Cu6Zn5Ge (P2/m, #10), (001) surface plane, film thickness 6.4 Å
functional: vdW-DF3-opt1
remark: doubtful: it includes the strain energy of another functional's geometry
E_surf: 1.26 J/m²

Ti3CuAl2 (P2/m, #10), (001) surface plane, film thickness 13.7 Å
functional: HSE06
density of states within about 0.2 eV of the Fermi energy: 0.834 states/eV per atom

In4Ga2SbP5 (C2/m, #12)
functional: PBEsol
enthalpy of formation: 0.00 eV atom⁻¹

MgZn3O4 (I4/mmm, #139), (100) surface plane, film thickness 4.3 Å
functional: r2SCAN+D4
electron affinity: 3.33 eV

NiB (C2/c, #15)
functional: r2SCAN+SOC
density of states within about 0.4 eV of the Fermi energy: 0.455 states/eV per atom

CaNi4Sn6 (I-42m, #121), (001) surface plane, film thickness 4.7 Å
functional: r²SCAN
average nearest-neighbour interatomic distance: 2.624 Å
height difference between the highest and lowest nuclei in the film: 4.023 Å
minimum distance between any two atoms: 2.546 Å

Sn5Ge3Si4 (P3m1, #156)
functional: LDA
bulk elastic modulus: 63 GPa

hexagonal ZrP (P63/mmc)
functional: TM
density of states within about 0.4 eV of the Fermi energy: 0.307 states/eV per atom

BaTa2O6 (C2/m), W substituting for Ta, 1 in 12
functional: HSE06
lattice parameter a: 9.962 Å
lattice parameter b: 3.913 Å
c-axis length: 7.860 Å
average distance from the dopant site to its 6 nearest neighbors: 1.990 Å
per-atom volume change ΔV/V_0: -0.227 %

CoAu5 (P4/mmm, #123), (101) surface plane, film thickness 11.1 Å
functional: HSE06
WF: 4.89 eV

Zr2Co2Al (Immm, #71), (010) surface plane, film thickness 7.8 Å
functional: r2SCAN+rVV10
density of states within about 0.2 eV of the Fermi energy: 0.645 states/eV per atom

Sr2Ir4SnSb3 (P-4m2, #115), neutral antimony monovacancy (V_Sb) (4-fold site), 30-atom supercell
functional: r2SCAN+SOC
density of states within about 0.4 eV of the Fermi energy: 0.579 states/eV per atom

hexagonal CrSi2, (0001) surface plane, film thickness 10.5 Å
functional: r²SCAN
E_surf: 2.00 J/m²

Ta2RuPdSn2 (I-42d, #122)
functional: PBEsol
cell volume per atom: 19.4 Å^3/atom

HfIrGe (Pnma, #62), (100) surface plane, film thickness 6.5 Å
functional: r²SCAN
density of states within about 0.2 eV of the Fermi energy: 0.522 states/eV per atom

Ti2NiAl (I4/mmm, #139), (100) surface plane, film thickness 4.1 Å
functional: r²SCAN
WF: 4.15 eV

La4HfAs5 (I4), Sn substituting for As (next to 2 Hf and 4 La), 1 in 15
functional: PBEsol
ΔE_sub: 1.81 eV

SrBiAs (Cmcm), (001) surface, 8.7 Å film
functional: PBEsol
remark: doubtful: the cells may differ in a second way, such as a distortion that only some of them made, so their differences needn't come from the stated change
WF: 3.48 eV

MgLa2O4 (Cmce, #64), (110) surface plane, film thickness 7.5 Å
functional: HSE06
electron affinity: 1.18 eV

Hf2Zr3N5 (I4/mmm), neutral Zr vacancy (site 1 of 2), 50-atom cell, from the pure elements
functional: PET-OMAD-S (machine-learned potential)
E_f: 3.02 eV

Li5NBr2 (Immm, #71), (010) surface plane, film thickness 6.0 Å
functional: optB88-vdW
remark: doubtful: it includes the strain energy of another functional's geometry
E_surf: 0.48 J/m²

AgCrTiS4 (P2/m, #10), magnesium incorporated on the silver sublattice (Mg_Ag) (site 1 of 2), 1 out of 4
functional: LDA
remark: doubtful: the moment doesn't fit the electron count, so bands are partly filled on this k-mesh
total magnetic moment per cell: 11.48 μ_B
maximum site-projected spin moment: 2.828 μ_B

Ni6In2N (Fm-3m, #225), (111) surface plane, film thickness 17.3 Å
functional: LDA
density of states within about 0.2 eV of the Fermi energy: 0.753 states/eV per atom

TaS3 (P21/m, #11)
functional: r2SCAN+D3(BJ)
density: 6.180 g cm⁻³
average nearest-neighbour interatomic distance: 2.439 Å
lattice parameter a: 9.375 Å
lattice parameter b: 3.384 Å
c-axis length: 9.837 Å
conventional unit cell angle β: 107.4 degrees
expt.: TaS3 (phase not stated): density = 5.959 g/cm³ (x-ray)